We ran PBEsol on FeCo4Ni (P3m1) (+1% biaxial strain in the (0001) plane) and found that its strain normal to the (0001) plane is -0.538 %.

We ran r2SCAN+D3(BJ) on ZrSnSe$_{4}$ (P-3m1, no. 164) (-2% equibiaxial strain in (0001)) and found that its strain normal to the (0001) plane is 1.147 %.

When TiTa$_{8}$AlC$_{6}$ (P-6m2, no. 187) (-1.2% equibiaxial strain in (0001)) is calculated with PBEsol, the strain normal to the (0001) plane is 0.784 %.

We ran PBEsol on LiFe6Ge4 (R-3m) (+0.75% biaxial strain in the (0001) plane) and found that its strain normal to the (0001) plane is -0.452 %.

When Ru$_{4}$Co (R-3m, no. 166) (+2.4% equibiaxial strain in (0001)) is calculated with PBE, the strain normal to the (0001) plane is -1.145 %.

When GaAl$_{4}$Sb$_{5}$ (R3m, no. 160) (-0.75% equibiaxial strain in (0001)) is calculated with PBE, the strain normal to the (0001) plane is 0.379 %.

We ran r²SCAN on Pb2ZrTiO6 (R3m) (+1% biaxial strain in the (0001) plane) and found that its strain normal to the (0001) plane is -0.674 %.

We ran rVV10 on Ge$_{2}$Sc$_{2}$Te$_{5}$ (P-3m1, no. 164) (-1.2% equibiaxial strain in (0001)) and found that its strain normal to the (0001) plane is 0.894 %.

We ran PBE+D3(BJ) on HfZrS$_{3}$Se (P3m1, no. 156) (+3.6% equibiaxial strain in (0001)) and found that its strain normal to the (0001) plane is -1.622 %.

We ran PBE+D3(BJ) on In$_{3}$GaTe$_{2}$Se$_{2}$ (P3m1, no. 156) (-0.8% equibiaxial strain in (0001)) and found that its strain normal to the (0001) plane is 0.631 %.

We ran PBE on AgCuBr$_{2}$ (P3m1, no. 156) (+1% equibiaxial strain in (0001)) and found that its strain normal to the (0001) plane is -0.948 %.

When Mg$_{2}$AsI (R3m, no. 160) (+3% equibiaxial strain in (0001)) is calculated with PBEsol, the strain normal to the (0001) plane is -2.058 %.

When LiScS$_{2}$ (R-3m, no. 166) (-1% equibiaxial strain in (0001)) is calculated with PBEsol, the strain normal to the (0001) plane is 0.592 %.

When ZrSnS3Te (P3m1) (-0.5% biaxial strain in the (0001) plane) is calculated with PBE+D3(BJ), the strain normal to the (0001) plane is 0.373 %.

When GeC5 (P3m1) (+1.2% biaxial strain in the (0001) plane) is calculated with PBEsol, the strain normal to the (0001) plane is -0.258 %.

We ran PBE on Hf$_{3}$ZrNb$_{2}$N$_{6}$ (P3m1, no. 156) (-3% equibiaxial strain in (0001)) and found that its strain normal to the (0001) plane is 2.997 %.

When NaSrP (P-62m, no. 189) (+1% equibiaxial strain in (0001)) is calculated with PBE, the strain normal to the (0001) plane is -0.454 %.

We ran PBEsol on LiNbO3-type MnSnO$_{3}$ (-1% equibiaxial strain in (0001)) and found that its strain normal to the (0001) plane is 1.132 %.

When Nb$_{2}$Ti$_{3}$W$_{3}$N$_{8}$ (P3m1, no. 156) (+1% equibiaxial strain in (0001)) is calculated with r²SCAN, the strain normal to the (0001) plane is -0.401 %.

We ran rev-vdW-DF2 on W$_{2}$Mo$_{2}$SeTe$_{7}$ (P3m1, no. 156) (+1% equibiaxial strain in (0001)) and found that its strain normal to the (0001) plane is -0.520 %.

When Na$_{3}$H$_{6}$TaO$_{7}$ (R3, no. 146) (+2.4% equibiaxial strain in (0001)) is calculated with PBE, the strain normal to the (0001) plane is -1.019 %.

We ran PBE+D3(BJ) on HfSnO$_{4}$ (P-3m1, no. 164) (+2% equibiaxial strain in (0001)) and found that its strain normal to the (0001) plane is -1.286 %.

When KLiTa$_{2}$O$_{6}$ (R3, no. 146) (-1.5% equibiaxial strain in (0001)) is calculated with PBEsol, the strain normal to the (0001) plane is 0.569 %.

We ran PBEsol on MoNiP2 (P-3m1) (+0.8% biaxial strain in the (0001) plane) and found that its strain normal to the (0001) plane is -0.647 %.